First-principles data

Task: estimate the HISS result for interstitial hydrogen near the interface between amorphous HfO₂ and the underlying amorphous InGaZnO₄ (5.8 Å into the amorphous InGaZnO4 from interface 1, bonded to 1 O at charge +1, bonded to 1 Ga + 1 In + 1 Zn at charge -1, Fermi level at the VBM of amorphous InGaZnO4, against H2 molecules) (remark: one site in one model; its depth differs with its charge; not checked against measurements).
Answer: formation energy of the defect with charge q = -1 4.29 eV

Q: What does HSE06 give for interstitial oxygen near the interface between amorphous Al₂O₃ and the underlying amorphous SiO₂ (2.0 Å inside amorphous Al₂O₃ from interface 1, 1×Al + 1×O bonding in charge state +1, 3×Al in charge state -2, Fermi level at VBM(a-Al₂O₃), μ referenced to gas-phase O₂) (remark: one site in one model; includes a wider rearrangement of the stack; not converged with the cell's size; its depth differs with its charge; not checked against measurements)?
A: The formation energy of the defect with charge q = -1 is 2.23 eV and the formation energy of the defect with charge q = -2 is 3.71 eV.

Task: estimate the r²SCAN+rVV10//rev-vdW-DF2 result for SiIOCH(CH3)2 adsorbed on Si/Ti-terminated Ti5Si3(0001) (remark: the same calculation in rev-vdW-DF2 missed its lab check; run without spin, with rev-vdW-DF2's change with spin added; the program warned about an electronic state).
Answer: formation energy relative to CH₄(g), H₂O(g), SiH₄(g), HI(g) and H₂(g) -1.81 eV

Q: What does rev-vdW-DF2 give for NH₂NH adsorbed on ethylbenzene-precovered Ru(10-15) (1.8 PhEt/nm²) (1.69 nm² cell, PhEt: ethylbenzene) (remark: this method missed its lab check on clean surfaces)?
A: The reaction energy of formation from gaseous NH₃ and gaseous H₂ is 0.30 eV.

Task: estimate the DD-PBE0 result for O interstitial defect in amorphous InGaZnO₄, cooling rate = 3 K/ps (at a site where it rests at charge 0 as a peroxide ion, with O bonded to In at 2.19 Å, In at 2.22 Å, Zn at 2.26 Å, and O bonded to Ga at 2.10 Å, Zn at 2.11 Å, Fermi level at the conduction band minimum, against ½O2) (remark: a learned potential made the glass; not checked against measurements, and a related check on crystals missed; a single hole may be bound too weakly; one site in one model).
Answer: formation energy at charge -1 -0.42 eV

Task: estimate the optB88-vdW//rev-vdW-DF2 result for SiH₃ adsorbed on Cl-precovered (4.4 nm⁻²) Si-terminated Mo₃Si(110) (surface cell area 1.35 nm²) (remark: the same calculation in rev-vdW-DF2 missed its lab check on clean surfaces).
Answer: reaction energy of formation from gaseous SiH₄ and gaseous H₂ -1.18 eV and change in adsorption energy relative to the clean surface (positive = weaker binding) -0.20 eV

Task: estimate the RPBE//rev-vdW-DF2 result for Al(iPr-amd)(C2H5) adsorbed on Al/Cu-terminated η2-CuAl(001) (axes b < c < a) (iPr-amd: N,N'-diisopropylacetamidinate) (remark: the same calculation in rev-vdW-DF2 missed its lab check).
Answer: formation energy relative to Al(s), CH₄(g), NH₃(g) and H₂(g) 9.30 eV

Task: estimate the rev-vdW-DF2 result for Zr(C2H4)Br3 adsorbed on Al-terminated D023-ZrAl3(110) (remark: this method missed its lab check).
Answer: formation energy relative to Zr(s), HBr(g), CH₄(g) and H₂(g) -4.99 eV

Q: What does optB88-vdW//rev-vdW-DF2 give for adsorbed SiClN(C(CH₃)(NCH₃))(CH₃) on the Co/Si-terminated (110) surface of CoSi₂ (remark: the same calculation in rev-vdW-DF2 missed its lab check)?
A: The formation energy relative to CH₄(g), NH₃(g), SiH₄(g), HCl(g) and H₂(g) is 1.31 eV.

Task: estimate the rev-vdW-DF2 result for Al(N(CH3)2) adsorbed on Al/Cu-terminated θ-CuAl2(101) (remark: this method missed its lab check).
Answer: formation energy relative to Al(s), CH₄(g), NH₃(g) and H₂(g) 0.82 eV

Q: What does HISS give for interstitial H near the Si(111)/SiO₂ interface (depth 0.1 Å in amorphous SiO₂ measured from interface 1, 2 Si bonds in the +1 charge state, 1 Si bonds in the -1 charge state, EF at VBM(Si), chemical potential from isolated H₂) (remark: one site in one model; its rebonding leaves an atom further out short of a bond; not checked against measurements)?
A: The formation energy of the defect with charge q = -1 is 1.84 eV.

Q: What does optB88-vdW//rev-vdW-DF2 give for HCO on the (321) surface of molybdenum precovered with 6.3 bromine atoms per nm² (surface cell area 1.11 nm²) (remark: the same calculation in rev-vdW-DF2 missed its lab check on clean surfaces)?
A: The E_form (ref. CH₄(g), H₂O(g), H₂(g)) is 0.84 eV and the change in adsorption energy relative to the clean surface (positive = weaker binding) is 0.68 eV.

Q: What does HSE06 give for an N vacancy near the interface of SiO2 on Si3N4 (model 2) (d = 4.9 Å into a-Si₃N₄ from interface 2, 3 Si nearest neighbors, EF − EV(a-Si₃N₄) = 0, N₂-molecule chemical potential) (remark: one site in one model; the carrier is trapped on other atoms nearby; its rebonding leaves an atom further out short of a bond; not checked against measurements)?
A: The formation energy of the defect with charge q = +2 is 0.19 eV.

Task: estimate the rev-vdW-DF2 result for adsorbed AlH(CH₃) on iPr-amd-precovered (1.2 nm⁻²) Al/Ni-terminated NiAl(110) (1.64 nm² cell, iPr-amd: N,N'-diisopropylacetamidinate) (remark: this method missed its lab check on clean surfaces).
Answer: ΔE_form with Al(s) and CH₄(g) as reference states -0.57 eV

Q: What does optB88-vdW//rev-vdW-DF2 give for atomic H adsorbed on Ru/Si-terminated CsCl-type RuSi(110) precovered with 5.1 I per nm² (0.97 nm² cell) (remark: the same calculation in rev-vdW-DF2 missed its lab check on clean surfaces; the layer rearranges into a higher form than its reference, and a lower one may exist)?
A: The E_form (ref. H₂(g)) is 0.05 eV and the change in adsorption energy relative to the clean surface (positive = weaker binding) is 0.24 eV.

Task: estimate the r²SCAN result for interstitial H near the interface of Al2O3 on cation-terminated In0.5Ga0.5As(001) (0.1 Å into the amorphous Al2O3 from interface 1, the upper cation-terminated (001) face of In0.5Ga0.5As against Al2O3, bonded to 1 O at charge +1, bonded to 1 O at charge -1, Fermi level at the VBM of In0.5Ga0.5As, against H2 molecules) (remark: one site in one model; the H stays a proton, with its electrons on the stack's own atoms; not checked against measurements).
Answer: formation energy of the defect with charge q = 0 0.58 eV and formation energy of the defect with charge q = -1 1.24 eV

Q: What does optB88-vdW//rev-vdW-DF2 give for ZrF adsorbed on Si-terminated ZrSi₂(021) (c < a < b) (remark: the same calculation in rev-vdW-DF2 missed its lab check)?
A: The energy of formation from Zr(s), HF(g) and H₂(g) is -2.83 eV.

Task: estimate the HISS result for H_i near the Al₂O₃/InAs(001) interface with In termination (4.5 Å into the amorphous Al2O3 from interface 2, the lower cation-terminated (001) face of InAs against Al2O3, bonded to 1 O at charge +1, bonded to 2 Al at charge -1, Fermi level at the VBM of InAs, against H2 molecules) (remark: one site in one model; its depth differs with its charge; not checked against measurements).
Answer: formation energy of the defect with charge q = -1 2.61 eV

Q: What does HSE06 give for H_i near the HfO₂/InP(001) interface with In termination (0.5 Å into the amorphous HfO2 from interface 2, the lower cation-terminated (001) face of InP against HfO2, bonded to 1 H at charge +1, bonded to 1 Hf + 1 In at charge -1, Fermi level at the VBM of InP, against H2 molecules) (remark: one site in one model; the defect moves or rebonds away from this site; a charge may be bound only by the small cell; not checked against measurements)?
A: The formation energy of the defect with charge q = 0 is 0.24 eV.

Task: estimate the HSE06 result for V_O in amorphous In-Ga-Zn-O (In:Ga:Zn = 5:1:3 at. ratio) (6-site average, 2 In + 2 Zn around O, EF = E_CBM, chemical potential from ½O₂) (remark: a learned potential made the glass; not checked against measurements).
Answer: formation energy at charge +2 2.31 eV

Q: What does rev-vdW-DF2 give for SiH₃ adsorbed on the mixed cobalt/silicon-terminated (100) face of CoSi already covered with 3.4 CO species per square nanometer (surface cell area 1.17 nm²) (remark: this method missed its lab check on clean surfaces)?
A: The reaction energy of formation from gaseous SiH₄ and gaseous H₂ is -1.31 eV and the change in adsorption energy relative to the clean surface (positive = weaker binding) is -0.11 eV.

Task: estimate the rev-vdW-DF2 result for OH adsorbed on Rh(211) precovered with 1.7 (Cp) per nm² (1.78 nm² cell) (remark: this method missed its lab check on clean surfaces; the search may have missed a lower arrangement of the layer).
Answer: reaction energy of formation from gaseous H₂O and gaseous H₂ -0.54 eV

Q: What does optB88-vdW//rev-vdW-DF2 give for HfHCpCl2 adsorbed on Hf/N-terminated HfN(100) (remark: the same calculation in rev-vdW-DF2 missed its lab check)?
A: The formation energy relative to Hf(s), CH₄(g), HCl(g) and H₂(g) is -2.07 eV.

Task: estimate the HSE06 result for interstitial oxygen in amorphous indium gallium zinc oxide (In:Ga:Zn = 2:1:3) (at a site where it rests at charge 0 as a peroxide ion, with O bonded to Zn at 1.95 Å, Zn at 2.13 Å, In at 2.24 Å, and O bonded to Zn at 2.02 Å, Ga at 2.16 Å, Zn at 2.47 Å, Fermi level at the conduction band minimum, against ½O2) (remark: a learned potential made the glass; not checked against measurements, and a related check on crystals missed; one site in one model).
Answer: formation energy at charge -2 -0.82 eV

Task: estimate the HISS result for Zn_Hf near the a-HfO₂/a-In₃GaZn₂O₈ interface (a-HfO₂, 1.7 Å from interface 2, 6-fold O-coordinated site, EF = VBM of a-In₃GaZn₂O₈, μ referenced to hcp Zn and hcp Hf) (remark: one site in one model; not converged with the cell's size; a hybrid's energy for a metal is a doubtful reference; not checked against measurements).
Answer: formation energy of the defect with charge q = +2 5.72 eV and formation energy of the defect with charge q = -2 13.84 eV

Q: What does rev-vdW-DF2 give for CH₃C on the Ni/Si-terminated NiSi(010) surface (b < a < c setting) (remark: this method missed its lab check)?
A: The reaction energy of formation from gaseous CH₄ and gaseous H₂ is 1.44 eV.

Q: What does optB88-vdW//rev-vdW-DF2 give for CH₃CO* on Ir(100) (remark: the same calculation in rev-vdW-DF2 missed its lab check)?
A: The E_form (ref. CH₄(g), H₂O(g), H₂(g)) is 1.00 eV.